Computed values

MgV2O4 [Cmcm], spin-restricted; r²SCAN; lattice constant a: 2.728 Å; lattice constant b: 9.449 Å; lattice constant c: 9.802 Å; density: 4.999 g/cm³; mean distance to the nearest neighbour: 1.991 Å [experimental value: MgV2O4 (spinel, Fd-3m): density 4.246 g/cm³ (X-ray density)]
Fe3Al [Fm-3m], +1% biaxial strain in the (111) plane; r²SCAN (remark: doubtful); volume: 12.3 Å³ per atom
LaCu6As2 [P4/mmm]; SevenNet-0 (machine-learned potential); volume: 15.8 Å³ per atom
FePt6Pd [I4/mmm]; EAM (force field); elastic Debye temperature: 274.0 K
TiMoGe [Pnma], +2% uniaxial strain along [010]; PET-OMat-S (machine-learned potential); volume: 16.1 Å³ per atom
ZrPo [P6_3/mmc]; WC; elastic constant C44: 63.20 GPa; Poisson's ratio (Hill average): 0.265; longitudinal speed of sound in a polycrystal: 3.939 km/s; transverse speed of sound in a polycrystal: 2.227 km/s; elastic Debye temperature: 248.6 K
KAuCdSe2 [P2/c]; r²SCAN; transverse speed of sound in a polycrystal: 1.178 km/s; elastic Debye temperature: 128.3 K
Au7Ni [I4/mmm]; BEEF-vdW; formation energy: 0.04 eV per atom
CrRu2 [C2/m], (001) biaxial strain, ε = +2.4%; GGA-PBEsol; density of states within about 0.2 eV of the Fermi level: 1.076 states/eV per atom; energy relative to the unstrained cell: 23.62 meV/atom; mean in-plane stress, positive in tension: 12.36 GPa
Cs2InBr5 [P4/mmm], on the lattice of Cs2InCl5; HSE; theoretical smallest direct gap: 2.900 eV
NiTaNb2W4 [C2/m], using the TiTaNb2W4 cell parameters; GGA-PBEsol; density of states within about 0.2 eV of the Fermi level: 0.828 states/eV per atom
Cs2IrF6 [Fm-3m]; mBEEF; net magnetic moment: 0.11 μB per atom
Ta3SBr7 [Cm], ε = +3% along [010], all other strain components zero; r²SCAN+D3(BJ); mean distance to the nearest neighbour: 2.560 Å; shortest distance from Ta to its first shell of neighbours: 2.393 Å; longest distance from Ta to its first shell of neighbours: 2.890 Å
ZnHg6Te7 [R3m]; PET-OMAD-S (machine-learned potential); bulk modulus: 41 GPa
Nb5MoSn2 [P-4m2], (001) biaxial strain, ε = -1%; GGA-PBEsol; density of states within about 0.2 eV of the Fermi level: 1.012 states/eV per atom; energy relative to the unstrained cell: 4.107 meV/atom; mean in-plane stress, positive in tension: -3.655 GPa
WCu2Zn [P4/mmm]; LDA; formation energy: 0.11 eV per atom
WZrTe4 [Cmm2]; HSE; theoretical band gap: 0.00 eV
Mo2Ru3 [P3m1], at a pressure of 12 GPa; rSCAN; density of states within about 0.2 eV of the Fermi level: 0.839 states/eV per atom
ordered Ge0.125Si0.875 [Cm], +1.6% equibiaxial strain in (010), other strain components zero; r²SCAN; hole mass (harmonic mean over directions): 0.206 m_e; mean in-plane stress, positive in tension: 3.550 GPa
Rb2PbTe2 [Ibam]; r²SCAN; hole mass (harmonic mean over directions): 1.639 m_e
PtMoO4 [P-1]; PET-MAD-S 1.6 (machine-learned potential); bulk modulus: 226 GPa
Mg2AgAlTe4 [I-42m]; HSE; theoretical smallest direct gap: 2.631 eV; hole mass (harmonic mean over directions): 0.481 m_e
Na2InGaTe4 [Amm2]; GGA-PBEsol; volume: 35.6 Å³ per atom
ZrNb2C2 [Immm]; PET-MAD-S 1.6 (machine-learned potential); volume: 14.1 Å³ per atom